First-principles data

| crystal | symmetry | system | theory | result |
|---|---|---|---|---|
| Fe(SO4)2 | P1, triclinic | - | r2SCAN+U | nearest neighbours (S–O) 1.43 Å; nearest neighbours (Fe–O) 1.93 Å |
| ZnCoMnF6 | P-31c, trigonal | - | r2SCAN+U | mean Bader basin volume (Zn) 8.5 Å³; mean Bader basin volume (Co) 9.1 Å³; mean Bader basin volume (Mn) 10.2 Å³; mean Bader basin volume (F) 13.4 Å³ |
| C32H22O2 | P-1, triclinic | - | r2SCAN+rVV10 | nearest neighbours (C–H) 1.08 Å; nearest neighbours (C–O) 1.22 Å; nearest neighbours (C–C) 1.35 Å |
| CdAu2Br8 | C2/c, monoclinic | - | r2SCAN+rVV10 | energy above hull 0.0 meV/atom; cohesive energy 2.30 eV/atom; density 5.66 g/cm³; formation energy with spin-orbit coupling -0.411 eV/atom |
| LiNiF4 | C2/m, monoclinic | - | r2SCAN+U | mean Bader charge (Li) 0.92 e; mean Bader charge (Ni) 1.75 e; mean Bader charge (F) -0.67 e |
| Li2Mg2NiIrSn2 | P-4m2 | - | r²SCAN | states at Fermi level with spin-orbit coupling 0.37 per eV per atom |
| La5Ru2In | I4/mcm | - | r²SCAN | width of hyperbolic range 0.00 eV; mean interband ε2 from 800 to 2500 nm 46 |
| TmOCl | R-3m, rhombohedral | - | r2SCAN+rVV10 | distance to the next valence band 0.28 eV |
| SrNiIn2 | Cmcm, orthorhombic | - | r²SCAN | interband ε2 (0.5 eV) 54; interband ε2 (0.75 eV) 44; interband ε2 (1 eV) 31; interband ε2 (1.25 eV) 28; interband ε2 (1.5 eV) 22; interband ε2 (2 eV) 13 |
| Rb3LiZn2F8 | P-3m1, trigonal | - | r²SCAN | distance to the next valence band 0.00 eV |
| TiV2W2 | P2_1/m, monoclinic | - | r²SCAN | energy of formation -0.02 eV/atom |
| La3Fe2Cu2Si4 | Immm | - | r²SCAN | mean Bader charge (La) 1.49 e; mean Bader charge (Fe) -0.03 e; mean Bader charge (Cu) -0.57 e; mean Bader charge (Si) -0.82 e |
| Ag2ZnIn2S5 | Cm | - | r²SCAN | mean Bader charge (Ag) 0.42 e; mean Bader charge (Zn) 0.97 e; mean Bader charge (In) 1.35 e; mean Bader charge (S) -0.90 e |
| Mn5Ti(PO4)6 | P1, triclinic | - | HSE06 | sizes of the largest moments within atomic spheres (Mn) 4.25 μB |
| La2AlSb4 | P-4m2, tetragonal | - | r2SCAN+rVV10 | quadrupole coupling size (Al) 0.687 MHz; highest NQR line (Al) 0.206 MHz |
| Sc2O2Se | I4/mmm, tetragonal | - | r2SCAN shifted to the HSE06 gap | refractive index at long wavelengths 2.56; electronic permittivity 6.54; refractive index at 589 nm 2.74; birefringence at long wavelengths 0.292; birefringence at 589 nm 0.385; onset of direct absorption at 1 per μm 3.09 eV |
| Ni9RhPt2 | P4/mmm, tetragonal | - | r²SCAN | energy of formation -0.06 eV/atom |
| Y2RuIrGe2 | Pmc2_1, orthorhombic | Ir-193 Mossbauer data | r²SCAN | isomer shift against Ir metal (Ir) 0.00 mm/s |
| Y2CS | R3m, rhombohedral | - | r²SCAN | electron density of states mass 0.91 m_e; effective density of conduction states at 300 K 2.2e+19 per cm³; distance to the next conduction band 3.21 eV; hole mass 0.63 m_e; hole density of states mass 2.2 m_e; effective density of valence states at 300 K 8e+19 per cm³ |
| YAgSn | P-62m, hexagonal | - | r²SCAN | elastic constant (C11) 125 GPa; elastic constant (C12) 43.0 GPa; elastic constant (C13) 60.7 GPa; elastic constant (C33) 129 GPa; elastic constant (C44) 55.7 GPa |
| HfTaGa | Ima2 | - | r²SCAN | plasma frequency 3.08 eV; rms Fermi velocity 4.46 ×10⁵ m/s; resistivity times mean free path 24.5 ×10⁻¹⁶ Ω m²; lowest plasma frequency 2.62 eV; highest plasma frequency 3.82 eV; resistivity times mean free path along best axis 16.0 ×10⁻¹⁶ Ω m² |
| LiTl2US4 | P2/m, monoclinic | - | r²SCAN | volume 24.8 Å³/atom |
| FePO4·H2O | C2/c, monoclinic | - | r2SCAN+U | mean electron mass 38.00 m_e |
| Fr2HgF4 | I4/mmm, tetragonal | - | r²SCAN | mean Bader charge (Fr) 0.93 e; mean Bader charge (Hg) 1.27 e; mean Bader charge (F) -0.78 e |